Compound; System; Theory; Result
gaseous ClF4; name: chlorine tetrafluoride; ωB97X-D3(BJ); "Cl-F distance (center to ligand) 1.680 Å; smallest F-Cl-F angle 89 degrees; largest F-Cl-F angle 163 degrees"
gaseous ClF2; name: chlorine difluoride; ωB97X-D3(BJ); "Cl-F distance (center to ligand) 1.702 Å; F-Cl-F angle 153 degrees"